Computed values

Calculations on an N atom (in a molecule with no bond to the surface; bonded to 2 H and Si; accepting an H bond from O, donating an H bond to O) of intact adsorbed SiMe3(NH2) on (101)-oriented α-cristobalite SiO₂ with a single-silanol surface concentration of 4.9 × 10¹⁴ cm⁻² (surface concentration Γ = 0.61 nm⁻²) with r2SCAN ΔSCF on r2SCAN+rVV10 geometries (remark: its lab check passed, but had no case like this) yield a N 1s binding energy (referenced to the vacuum level of the adsorbate-free surface, calibrated to one measured line) of 404.35 eV.
Calculations on an N atom (in C7H12HfNO; bonded to 2 C and Hf, and to Hf of the surface) of the adsorbed product of the step O-Hf(C5H5)(NMe2)2* + H2O → O-Hf(C5H5)(NMe2)(OH)* + HNMe2 (earlier: HfCp(NMe2)3 binds at O-H and loses NMe2 as HNMe2) on hydroxylated monoclinic HfO2(001), with 7.6 bridging OH per nm² (coverage 0.95 per nm²) with PBEsol ΔSCF on r2SCAN+rVV10 geometries (remark: its lab check passed, but had no case like this; the product may have lower forms) yield a N 1s binding energy (referenced to the vacuum level of the adsorbate-free surface, calibrated to one measured line) of 403.00 eV.